Calculated properties

PBEsol run on V4Rh [C2/m] finished: volume = 13.0 Å³/atom
rVV10 run on B20 PtAl finished: density of states within about 0.4 eV of the Fermi level = 0.239 states/eV per atom
PBEsol run on Ba4P2S [Cmce] finished: mean electron mass = 0.22 m_e
HSE06 run on NiAg2Si [I4/mmm] finished: density of states within about 0.2 eV of the Fermi level = 0.311 states/eV per atom, mean Fermi velocity = 9.342 10⁵ m/s, elastic constant C11 = 145.5 GPa, elastic constant C12 = 164.9 GPa, elastic constant C13 = 95.27 GPa, elastic constant C33 = 149.6 GPa
DSH run on In3Ga4P6As [R3m], +3% biaxial strain in the (0001) plane finished: computed band gap = 1.24 eV
PBEsol run on Zn3Al3SbAs2Se3 [Cm] finished: hole mass (harmonic mean over directions) = 0.232 m_e, shear modulus (Hill average) = 31.97 GPa, Young's modulus (Hill average) = 82.10 GPa, highest zone-centre vibration of the computed cell = 363.4 cm⁻¹, energy of mixing from ZnAlAsSe and ZnAlSbSe in the R3m structure = 1.197 meV/atom, Poisson's ratio (Hill average) = 0.284
r2SCAN run on Y3CuZn2 [P-3m1], on the lattice of Y3AuZn2 finished: mean distance to the nearest neighbour = 3.076 Å, mean distance from the Cu site to its 8 nearest neighbours = 3.082 Å
PBEsol run on HfTaSi [Ima2] finished: density of states within about 0.2 eV of the Fermi level = 0.532 states/eV per atom, shear modulus (Hill average) = 123.5 GPa, Young's modulus (Hill average) = 303.0 GPa, Poisson's ratio (Hill average) = 0.226, longitudinal speed of sound in a polycrystal = 5.239 km/s, transverse speed of sound in a polycrystal = 3.116 km/s
r2SCAN run on VFeSb [P6_3/mmc], +3% uniaxial strain along [1-100] (remark: doubtful: the cells may be in different spin or electronic states, so their differences needn't come from the stated change) finished: density of states within about 0.2 eV of the Fermi level = 0.748 states/eV per atom, spin polarisation near the Fermi level = 18.60 %, largest spin moment on one atom = 2.281 μB
HSE06 run on Ga6AlAs7 [R3m] finished: computed smallest direct gap = 1.480 eV
rev-vdW-DF2 run on ZrAuCuIn [F-43m], on the lattice of ZrIrCuIn finished: density of states within about 0.2 eV of the Fermi level = 0.347 states/eV per atom, mean Fermi velocity = 6.597 10⁵ m/s
r2SCAN run on PbSiGe2 [C2/m] finished: shortest distance from Si to its first shell of neighbours = 2.393 Å, longest distance from Si to its first shell of neighbours = 2.690 Å